Simulation summary

compound; space group; theory; result
orthorhombic MgAg3Zn2; Cmmm; DFT (r2SCAN); "electric field gradient V_zz at Mg 0.31 ×10²¹ V/m²; η of the EFG at Mg 0.67; Mg quadrupolar coupling constant C_Q (absolute value) 1.47 MHz; position of the highest-frequency peak in the magnesium NQR spectrum 0.411 MHz; electric field gradient V_zz at Zn -0.71 ×10²¹ V/m²; η of the EFG at Zn 0.47"
monoclinic Tl2Fe2Cl7; Cm; r2SCAN+U+rVV10; "VB1–VB2 splitting in the spin channel of the VBM 0.48 eV; absolute VBM↑–VBM↓ separation 0.36 eV"
cubic InHfF6; Fm-3m; hybrid DFT (HSE06); calculated VBM–CBM gap 1.57 eV
monoclinic PtSe2Cl2; C2/m; r2SCAN+rVV10; electron band mass 1.20 m_e
tetragonal Ca2Pt4GeSi3; P-4m2; DFT (r2SCAN); B_0 135 GPa
triclinic C12H14I6N2; P-1; r2SCAN+rVV10; "stiffness matrix element C11 21.2 GPa; stiffness matrix element C12 8.2 GPa; stiffness matrix element C13 5.0 GPa; stiffness matrix element C22 15.0 GPa; stiffness matrix element C23 11.9 GPa; stiffness matrix element C33 32.1 GPa"
monoclinic Ca3Mg2Cu4; C2/m; DFT (r2SCAN); resistivity–mean free path product along the worst axis 23.5 ×10⁻¹⁶ Ω m²
cubic Ba2LaRhO6; Fm-3m; DFT (r2SCAN); "Bader volume averaged over Ba sites 23.9 Å^3; Bader volume averaged over La sites 17.0 Å^3; Bader volume averaged over Rh sites 9.9 Å^3; Bader volume averaged over O sites 13.7 Å^3"